Computed values

Crystal & Space group & Case & Functional & Result \\
\hline
IrIn2Ga & I4_1/amd & Mössbauer hyperfine parameters of 193Ir & DFT-r2SCAN & ΔE_Q(Ir) -1.20 mm/s; electric field gradient V_zz at Ir -7.78 ×10²¹ V/m²; η of the EFG at Ir 0.00 \\
Sc3Ir2Ga & P4/mmm & Mössbauer hyperfine parameters of 193Ir & DFT-r2SCAN & ΔE_Q(Ir) -0.55 mm/s; electric field gradient V_zz at Ir -3.59 ×10²¹ V/m²; η of the EFG at Ir 0.00 \\
Pd2AuBi2 & C2/m & Mössbauer hyperfine parameters of 197Au & DFT-r2SCAN & ΔE_Q(Au) 2.21 mm/s; electric field gradient V_zz at Au 18.5 ×10²¹ V/m²; η of the EFG at Au 0.89 \\
LaIrIn2Te & P4/mmm & Mössbauer hyperfine parameters of 193Ir & r²SCAN+rVV10 & ΔE_Q(Ir) 12.07 mm/s; electric field gradient V_zz at Ir 78.3 ×10²¹ V/m²; η of the EFG at Ir 0.00 \\